DFT-PBEsol run on LaPt4Al3 (R-3m), Sn substituting for Al (8-fold site), 1 in 21 finished: substitution energy = 2.19 eV
DFT-r2SCAN run on MgAgPdAl2 (#2) finished: D_calc = 5.840 g/cc, mean nearest-neighbor separation = 2.629 Å, a-axis length = 5.279 Å, b lattice parameter = 5.289 Å, lattice constant c = 6.866 Å, mean Ag–neighbor distance (11 nearest neighbors) = 2.848 Å
r2SCAN+rVV10 run on Hf2Ru (#123), (110) surface plane, film 9.1 angstroms in thickness finished: average DOS within approximately ±0.2 eV of the Fermi level = 0.637 states/eV per atom
DFT-PBEsol run on Mo3PdSe8 (#148) finished: volume per atom = 19.2 Å³/atom
DFT-HSE06 run on Ti5Te (#65), (100) surface plane, film 8.1 angstroms in thickness finished: calculated VBM–CBM gap = 0.00 eV
PET-OMAD-S (machine-learned potential) run on La3Pd2Au3 (Cmcm) finished: incompressibility = 84 GPa
PBEsol+DMFT run on MgVO3 (Cmcm), W substituting for V, 1 in 8 finished: largest paramagnetic-state d-shell local moment at long times = 1.030 Bohr magnetons, max. d-shell μ_inst = 1.595 Bohr magnetons
DFT-r2SCAN run on SrPdNiSb2 (#129), (100) surface plane, film 6.8 angstroms in thickness finished: calculated VBM–CBM gap = 0.00 eV
DFT (LDA) run on Y3Zr2N4 (#164), neutral vacancy on the N sublattice (site 2 of 2), cell size N_atoms = 36 finished: average DOS within approximately ±0.4 eV of the Fermi level = 0.422 states/eV per atom
DFT-r2SCAN run on Zr2Zn3 (#43), (100) surface plane, film 4.6 angstroms in thickness finished: calculated VBM–CBM gap = 0.00 eV
DFT-r2SCAN run on Mo3S3I (#148), neutral vacancy on the Mo sublattice, cell size N_atoms = 28 finished: mean outward displacement of first-shell atoms from the defect site = -0.036 Å, maximum host-atom displacement Δr_max = 0.256 Å
DFT-r2SCAN run on Ga4Al3As7 (R3), neutral As vacancy (next to 1 Al and 3 Ga), 42-atom cell finished: calculated largest spacing between adjacent energy levels near the Fermi level = 0.724 eV, calculated energy gap between occupied and unoccupied states = 0.000 eV
DFT-PBEsol run on ordered Mg0.25Cd0.75S0.25Te0.75 (#156), (11-20) surface plane, film 6.7 angstroms in thickness finished: conduction band minimum below the vacuum level = 3.55 eV
BEEF-vdW run on CsCl-type RhIn (#221), Rh-site Sb, 1 out of 16 (remark: doubtful: it includes the strain energy of another functional's geometry) finished: substitution energy = 3.03 eV
DFT-HSE06 run on Rh3Sn4, slab cut parallel to the (100) plane, approximately 12 Å thick finished: WF = 4.19 eV
PET-OMAD-S (machine-learned potential) run on BeP2 (beryllium diphosphide) (#14), (001) surface plane, film 10.3 angstroms in thickness finished: surface energy σ = 1.22 J m⁻²
DFT-PBEsol run on Heusler MnCo2Ge, Mn-site Y, 1 out of 8 (remark: doubtful: two programs disagree under PBEsol) finished: substitution energy = 0.68 eV
DFT-HSE06 run on ZrAgCu (#187), Zr-site Sc, 1 out of 12 finished: substitution energy = -0.02 eV
N12 run on CsAgZrF6 (#149) finished: calculated largest spacing between adjacent energy levels near the Fermi level = 3.978 eV, calculated energy gap between occupied and unoccupied states = 3.978 eV
DFT-r2SCAN run on Mg3V2O8 (Cmce), Pt substituting for V, 1 in 4 finished: net spin magnetic moment per cell = 1 Bohr magnetons, maximum spin magnetic moment on a single atom = 0.372 Bohr magnetons
DFT-r2SCAN run on half-Heusler TiNiGe (F-43m), (110) surface, 9.9 Å film finished: mean nearest-neighbor separation = 2.375 Å, geometric slab thickness excluding atomic radii = 7.917 Å, minimum interatomic distance = 2.349 Å
DFT-PBEsol run on VGe2 (vanadium digermanide) (#69) finished: calculated VBM–CBM gap = 0.00 eV
DD-RSH-CAM run on SrZrGe2O7 (#5) finished: calculated largest spacing between adjacent energy levels near the Fermi level = 7.766 eV, calculated energy gap between occupied and unoccupied states = 7.766 eV
DFT-HSE06 run on SrSeO3 (strontium selenite) (#62), (100) surface plane, film 6.2 angstroms in thickness finished: surface energy σ = 0.23 J m⁻²
DFT-PBEsol run on CaSc2Zn9 (#12) finished: average DOS within approximately ±0.4 eV of the Fermi level = 0.591 states/eV per atom
r2SCAN+SOC run on face-centered cubic palladium, substitutional W dopant, 1 out of 27 finished: average DOS within approximately ±0.4 eV of the Fermi level = 1.346 states/eV per atom
HSE03 run on Nb5Sn (Cmmm), (100) surface, 4.6 Å film finished: average DOS within approximately ±0.2 eV of the Fermi level = 0.664 states/eV per atom
DFT-HSE06 run on LaAuGe (#187), (11-20) surface plane, film 4.4 angstroms in thickness (remark: doubtful: it includes the strain energy of another functional's geometry) finished: surface energy σ = 1.17 J m⁻²
DFT-PBEsol run on NbRu3, slab cut parallel to the (0001) plane, thickness ≈ 9 Å, Co substituted for the outermost Ru (remark: doubtful) finished: average DOS within approximately ±0.2 eV of the Fermi level = 1.226 states/eV per atom
DFT-PBEsol run on Sc2SbS (#62), (001) surface plane, film 13.1 angstroms in thickness finished: surface energy σ = 1.51 J m⁻²
DFT-HSE06 run on Ga4BNP4 (#8) finished: a-axis length = 11.71 Å, b lattice parameter = 3.604 Å, lattice constant c = 8.887 Å, D_calc = 4.316 g/cc, mean nearest-neighbor separation = 2.060 Å, lattice angle β of the conventional cell = 118.7 deg
HSEsol run on Ti4SiBi2 (#140), (101) surface plane, film 11.1 angstroms in thickness finished: calculated VBM–CBM gap = 0.00 eV